At the LC-ωPBE-D3(BJ)/SMD//B3LYP-D4 level, the aqueous cleavage of the B-O bond of B(OH)2-OSi(OH)3 (a cluster model of borosilicate glass) by HO2⁻ (keeping its O-O bond) (explicit solvation by 3 further H2O, 1 mol dm⁻³ etchant, by an associative mechanism) (remark: this method missed its lab check) shows a relative Gibbs energy of the pre-reactive complex (25 °C, separated reactants as zero) of -11.8 kJ mol⁻¹, a ΔG_TS1 relative to the sum of the isolated reactants (B–O bond making, T = 25 °C) of 12.4 kJ mol⁻¹, a G_rel of the intermediate (adduct, 25 °C, separated reactants as reference) of -33.7 kJ mol⁻¹, a ΔG‡(TS2) with respect to the separated reactants for B–O bond scission at 25 °C of 18.7 kJ mol⁻¹ and a ΔG(separated reactants → product complex) at 25 °C of 1.1 kJ mol⁻¹. At the LC-ωPBE-D3(BJ)/SMD//B3LYP-D4 level, the aqueous cleavage of the Si-N bond of Si(NHSiH3)(OSiH3)(OH)-NHSiH3 (a cluster model of silicon oxynitride) by OH⁻ (3 further explicit waters, etchant at 1 mol/L, associative path) (remark: this method missed its lab check) shows a relative Gibbs energy of the pre-reactive complex (25 °C, separated reactants as zero) of 3.9 kJ mol⁻¹, a ΔG_TS1 relative to the sum of the isolated reactants (Si–O bond making, T = 25 °C) of 47.0 kJ mol⁻¹, a Gibbs free energy at 25 °C of adduct intermediate Int1 referenced to the infinitely separated reactants of 6.6 kJ mol⁻¹, a G(TS2) − G(separated reactants) for H transfer at 25 °C of 42.9 kJ mol⁻¹, a G_rel of intermediate 2 (adduct, 25 °C, reference: reactants at infinite separation) of 36.3 kJ mol⁻¹ and a ΔG(separated reactants → product complex) at 25 °C of -33.2 kJ mol⁻¹.